First-principles data

## Si2CGe in P3m1
DFT (LDA) results
density of states within about 0.4 eV of the Fermi energy: 0.210 states/eV per atom

## VWO5 in Pm
DFT (PBEsol) results
density of states within about 0.4 eV of the Fermi energy: 0.304 states/eV per atom
spin polarisation of the electronic states near the Fermi level: 54.93 %
maximum site-projected spin moment: 0.545 μ_B

## Ge3C in C2/m, Sb substituting for Ge (4-fold site), 8.33% Sb
DFT (PBEsol) results
density of states within about 0.4 eV of the Fermi energy: 0.146 states/eV per atom

## Ti₂ZrN₃ in #139
DFT (r2SCAN) results
density of states within about 0.4 eV of the Fermi energy: 0.397 states/eV per atom

## NaCu₂ in #227, Zr dopant on a Na site, 1 out of 8
DFT (PBEsol) results
density of states within about 0.4 eV of the Fermi energy: 0.376 states/eV per atom

## IrPt₇ in #65, In dopant on an Ir site, 1 out of 4
DFT (PBE) results
density of states within about 0.4 eV of the Fermi energy: 1.360 states/eV per atom

## CaHfNi₁₀ in #191
LAK results
density of states within about 0.4 eV of the Fermi energy: 0.798 states/eV per atom
spin polarisation of the electronic states near the Fermi level: -55.91 %
maximum site-projected spin moment: 0.575 μ_B

## PtCuAl4 in R-3m, Ge substituting for Al (4-fold site), 1 in 16
DFT (r2SCAN) results
density of states within about 0.4 eV of the Fermi energy: 0.320 states/eV per atom

## A15 Cr₃Pt in #223, neutral antisite Cr on the Pt sublattice, periodic cell with 32 atoms
DFT (PBEsol) results
density of states within about 0.4 eV of the Fermi energy: 1.296 states/eV per atom
spin polarisation of the electronic states near the Fermi level: -0.09 %
maximum site-projected spin moment: 0.026 μ_B

## HfTa₄Nb₂C₇ in #160, P dopant on a C site (site 2 of 7), with 14.3% phosphorus
optB88-vdW results
density of states within about 0.4 eV of the Fermi energy: 0.377 states/eV per atom

## NbWSe₂Te₂ in #156, In dopant on a W site, 1 out of 4
rev-vdW-DF2 results
density of states within about 0.4 eV of the Fermi energy: 0.695 states/eV per atom

## tetragonal cesium superoxide, Rb dopant on a Cs site, 1 out of 8
DFT (LDA) results
remark: doubtful
density of states within about 0.4 eV of the Fermi energy: 1.310 states/eV per atom